First-principles data

We ran r2SCAN meta-GGA on KBiSe2 (#160) (at 3 GPa) (remark: without LO-TO splitting) and found that its highest optical phonon frequency at Γ is 172 cm^-1. We ran SevenNet-0+D3(BJ) (machine-learned potential) on KCdSbCl6 (#149) (-3% biaxial strain in the (0001) plane) (remark: without LO-TO splitting) and found that its highest optical phonon frequency at Γ is 251 cm^-1.